Calculated properties

Crystal	Space group	Case	Functional	Remark	Result
tetragonal Mn2SiV	P4/mmm	-1.5% biaxial strain in the (001) plane	WC	-	density of states within about 0.2 eV of the Fermi level 0.846 states/eV per atom; mean Fermi velocity 2.416 10⁵ m/s; spin polarisation near the Fermi level -44.02 %; largest spin moment on one atom 0.477 μB; magnetocrystalline anisotropy (positive for an easy axis) 0.013 meV/atom; magnetocrystalline anisotropy per volume (positive for an easy axis) 0.187 MJ/m³
Sc3SbSe2Te4	Pm	-	BEEF-vdW	-	energy of formation -1.06 eV/atom
SnW2S8	P-3m1	-	HSEsol	-	calculated band gap 0.00 eV
CrCo2Ge	P4/mmm	at 6 GPa	DFT (r2SCAN)	-	volume 11.3 Å³/atom
triclinic Br6IRb	P-1	-	DFT (PBEsol)	-	volume 37.2 Å³/atom
orthorhombic Ba4BiI5	Immm	-	hybrid DFT (HSE06)	-	calculated smallest direct gap 1.877 eV
monoclinic AlF6In2	C2/m	-	mBEEF	-	density of states within about 0.2 eV of the Fermi level 0.054 states/eV per atom
PbHg3S2Se2	Fmm2	-	DFT (PBEsol)	without LO-TO splitting	top optical phonon 255 cm-1
Ba2SnTiO6	Fm-3m	-	DFT (PBEsol)	-	volume 13.3 Å³/atom
orthorhombic O7TaY3	Cmcm	-	hybrid DFT (HSE06)	-	calculated smallest direct gap 5.184 eV
monoclinic AgAuNi2Pb4	P2/m	-	DFT (r2SCAN)	-	mean distance from the Pb site to its 6 nearest neighbours 2.837 Å
trigonal Al2As3In2N	P3m1	-	DFT (r2SCAN)	-	calculated band gap 0.00 eV